Computed values

OFR2 predicts that Mo4WTa (space group Cmmm, orthorhombic) has a calculated E_g of 0.00 eV.
optB86b-vdW predicts that PtWS3Se (space group Cm, monoclinic) has a density of states within about 0.2 eV of the Fermi energy of 0.526 states/eV per atom.
PET-OMat-S+D3(BJ) (machine-learned potential) predicts that GaBr2I (space group P-1, triclinic) (at p = 2 GPa) has a V/N of 30.5 Å³/atom.
DFT-r2SCAN gives ordered NaAl0.5Ga0.5Te2 (space group I-42m, tetragonal) a volumetric mass density of 4.630 g/cm^3, a mean nearest-neighbor separation of 2.842 Å, a lattice parameter a of 8.265 Å, a c-axis length of 6.858 Å and a mean distance between the tellurium site and the 2 closest atoms of 2.647 Å.
SCAN+rVV10 predicts that PtTeF2 (space group P2_1/m, monoclinic) has a harmonic mean of the directional hole effective masses of 0.724 m0.
DFT-r2SCAN predicts that Hf2ZrGa3Al6 (space group Fmmm) (at 6 GPa) has a calculated E_g of 0.00 eV.
DFT-r2SCAN predicts that D022 Pt3Ta (space group I4/mmm, tetragonal) (using the VPt3 cell parameters) has a density of states within about 0.2 eV of the Fermi energy of 0.345 states/eV per atom and an average Fermi velocity of 5.898 10⁵ m/s.
EAM (force field) predicts that AlMo5 (space group Cmmm, orthorhombic) has a lowest optical phonon frequency at Γ (imaginary shown as negative) of 125.6 cm-1.
DFT-HSE06 predicts that Ni5V (space group C2/m, monoclinic) has a θ_D from elastic constants of 478.0 K.
DFT (LDA) gives ordered SrS0.25Se0.75 (space group P4/mmm, tetragonal) (remark: without LO-TO splitting) a top zone-centre optical mode of 227 cm-1.
r²SCAN+D3(BJ) gives NaH2N (space group P-42_1m, tetragonal) ((001) biaxial strain, ε_∥ = -1.5%, ε_⊥ = 0) a lowest optical phonon frequency at Γ (imaginary shown as negative) of 151.2 cm-1.
DFT-PBEsol gives Zn3CaTe4 (space group Pm, monoclinic) a m_e* of 0.10 m0.
DFT-r2SCAN gives Pb3CdSe4 (space group Pm-3m, cubic) a volumetric mass density of 7.798 g/cm^3, a mean nearest-neighbor separation of 3.035 Å, a lattice parameter a of 6.069 Å, a mean interatomic distance between lead and its 6 nearest neighbouring atoms of 3.035 Å and a mean interatomic distance between cadmium and its 6 nearest neighbouring atoms of 3.035 Å.
r²SCAN+D4 predicts that BiIn4Sb3 (space group I4mm, tetragonal) (at p = 1.5 GPa) has a density of states within about 0.2 eV of the Fermi energy of 0.274 states/eV per atom.
DFT-PBEsol predicts that Cu3Ti (space group Pm-3m, cubic) has a magnetic moment per atom of 0.23 μB/atom.
PBEsol+D3(BJ) predicts that ZnBe2Se3 (space group Cc, monoclinic) has a V/N of 18.1 Å³/atom.